r2SCAN+rVV10 run on La₄PdAg₃ (110) (space group P4/mmm, no. 123), t_film = 13.2 Å finished: work function = 2.90 eV
HSE06 hybrid DFT run on LuTlPo₂ (112̄0) (space group R3̄m, no. 166), t_film = 13.2 Å finished: electron affinity = 3.10 eV
HSE06 hybrid DFT run on SmNi₄Sn₂ (space group I4/mcm, no. 140) finished: theoretical band gap = 0.00 eV
r2SCAN meta-GGA run on Pb₃SnSeTe₃ (space group Pmm2, no. 25), neutral Te-on-Sn antisite defect (Te(Sn)), 32-atom host supercell, chemical potentials taken from the elemental phases (remark: doubtful) finished: defect formation energy = 1.57 eV
DFT-LDA run on ZnPS₃ (space group R3̄, no. 148), 2D sheet, 1-layer finished: electron affinity = 4.01 eV
r2SCAN meta-GGA run on D03-ordered triiron aluminide, Ga on the Al site (Ga(Al)), 1 out of 8 finished: substitution energy = 0.30 eV
DFT-LDA run on Ba₂CuAgNi₂F₁₂ (space group C2, no. 5) (remark: doubtful: it includes the strain energy of another functional's geometry) finished: energy of mixing from BaAgNiF6 and BaCuNiF6 in the C2 structure = 5.460 meV/atom
N12 run on Hf2Zr2Al3 (space group Cmmm), neutral Zr vacancy, 28-atom cell finished: density of states within about 0.4 eV of the Fermi level = 0.728 states/eV per atom
DFT-LDA run on CsLi₅Bi₂ (space group P3m1, no. 156) finished: elastic constant C11 = 50.29 GPa, elastic constant C12 = 11.68 GPa, elastic constant C13 = 3.40 GPa, elastic constant C33 = 36.31 GPa, elastic constant C44 = -0.06 GPa, highest zone-centre vibration of the computed cell = 452.7 cm⁻¹
MACE-MPA-0+D3(BJ) (machine-learned potential) run on Hf4TiS10 (space group P-3m1), neutral S interstitial, 45-atom cell, from the pure elements finished: defect formation energy = 1.13 eV
r2SCAN meta-GGA run on LaAg₉Zn₃ (space group P1̄, no. 2) finished: density of states within about 0.4 eV of the Fermi level = 0.380 states/eV per atom
vdW-DF3-opt2 run on HgAs₂ (112̄0) (space group P3̄m1, no. 164), t_film = 11.1 Å (remark: doubtful) finished: work function = 4.53 eV